DFT results

crystal; symmetry; system; method; remark; result
In5NP2As2; R3m; biaxially strained by -2.4% in the (0001) plane, cell otherwise fixed; r2SCAN50; -; "calculated smallest direct gap 1.427 eV; strain energy Es 17.37 meV/atom; mean in-plane normal stress in the tension-positive convention -5.160 GPa"
GaAlNSb; Cc; -; HSE06 hybrid DFT; doubtful; harmonic average of the effective mass of holes over crystal directions 0.883 m_e
HgZn2Te3; P3m1; under +1.2% shear between [1-100] and [11-20]; PET-OMAD-S (machine-learned potential); -; wavenumber of the lowest-lying optical phonon at the Brillouin zone centre (negative if imaginary) 22.72 1/cm
Ag2Ga2TeS3; C2; -; r2SCAN meta-GGA; -; atomic volume 23.5 A^3/atom